Computed values

| formula | symmetry | case | method | remark | result | experiment |
|---|---|---|---|---|---|---|
| La1 O1 P1 Zn1 | P4/nmm | neutral P vacancy, under -2.4% of biaxial strain in the (001) plane (on the ordered crystal's own axes), 32-atom cell, from the pure elements | DFT-PBE | doubtful | E_form 2.18 eV | - |
| bcc K | - | (111) slab, 12.2 Å film | RPBE | doubtful: it includes the strain energy of another functional's geometry | surface energy 0.11 J/m2 | K (bcc, Im-3m): mean surface energy = 0.149 J/m² |
| vanadium tantalum niobium carbide (VTaNbC3) | P3m1 | vanadium-site Hf, 1 in 4 | optB88-vdW | - | mean density of states in a window of roughly ±0.4 eV centred on EF 0.394 states/eV per atom | - |
| WMoTe4 | - | P substituting for Te (site 2 of 4) in a sheet, 6.25% P | DFT-PBEsol | doubtful | workfunction 4.54 eV | - |
| As3 B1 Ga1 In4 P3 | Cm | - | DFT-PBEsol | - | heat of formation -0.12 eV atom⁻¹ | - |
| C1 Ge1 Si2 | P3m1 | neutral Ge-on-C antisite defect, 36-atom cell, from the pure elements | DFT (LDA) | doubtful: it includes the strain energy of another functional's geometry | E_form -1.40 eV | - |
| C1 Ca1 F1 K1 O3 | - | thin (11-20)-oriented layer, about 8 Å thick | DFT-PBE | - | conduction band minimum below the vacuum level 1.81 eV | - |
| Ti2Ta2NbVC6 | Amm2 | neutral C vacancy (site 3 of 6), 24-atom cell | DFT-PBEsol | doubtful: it relaxed to a cell whose proportions differ from the given one's by over 8% | mean density of states in a window of roughly ±0.4 eV centred on EF 0.370 states/eV per atom | - |
| CrB | - | (001) film, about 9 Å thick | DFT-r2SCAN | doubtful | magnetic moment 0.25 μ_B/atom | - |
| lanthanum iron silicide (LaFeSi) | P4/nmm | (100) slab, 4.0 Å film | r2SCAN+rVV10 | - | mean density of states in a window of roughly ±0.2 eV centred on EF 0.463 states/eV per atom; spin polarization near the Fermi level -64.01 %; maximum local spin moment 1.657 Bohr magnetons | - |
| Ca1 Cd1 O6 Si2 | C2/c | neutral Cd-on-Ca antisite defect, 40-atom cell, from the pure elements | DFT-r2SCAN | - | E_form 4.57 eV | - |
| Tc2Al intermetallic | I4/mmm | neutral interstitial H, 27-atom cell | DFT-PBEsol | - | mean density of states in a window of roughly ±0.4 eV centred on EF 0.456 states/eV per atom | - |
| scandium indium nitride (Sc4InN5) | I4/m | (001) slab, 6.8 Å film | DFT-PBEsol | - | average nearest-neighbor distance 2.189 Å; z_max − z_min of the slab's atomic positions 4.550 Å; min. internuclear distance 2.171 Å | - |
| PtNi2 | Immm | (100) surface, 5.3 Å film | vdW-DF-C09 | - | surface energy 3.03 J/m2 | - |
| pyrite-type PdSe2 | - | (100) slab, 6.2 Å film | PET-OMat-S (machine-learned potential) | - | surface energy 0.19 J/m2 | - |
| Cs3BrI2 | Cmmm | (100) surface, 9.4 Å film | PBE0@PBE | - | calculated minimum direct band gap 4.939 eV | - |
| vanadium niobium oxide (VNbO4) | Cmmm | - | DFT-PBEsol | - | calculated VBM–CBM gap 0.00 eV | - |
| scandium indium nitride (ScInN2) | R-3m | (11-20) slab, 11.5 Å film | DFT-PBE | - | ionization energy 4.12 eV | - |
| Pr1 Sb1 Te1 | P4/nmm | (100) slab, 4.4 Å film | DFT-PBE | - | workfunction 4.88 eV | - |
| Zr3TiO8 | P-43m | - | DFT-PBE | - | volume per atom 11.1 Å³ per atom | - |
| potassium phosphide (K3P) | P63/mmc | (0001) slab, 19.4 Å film | DFT-r2SCAN | - | ionization energy 2.04 eV | - |
| Pd2AuCu3Sn6 intermetallic | R3 | - | DFT-PBEsol | - | volume per atom 19.5 Å³ per atom | - |
| Ge3 N8 Si2 Sn1 | Pm | Ge-site Al (site 2 of 3), 1 in 6 | DFT-r2SCAN | - | maximum local spin moment 0.148 Bohr magnetons | - |
| PtAlGa | F-43m | - | DFT-PBEsol | - | volume per atom 17.1 Å³ per atom | - |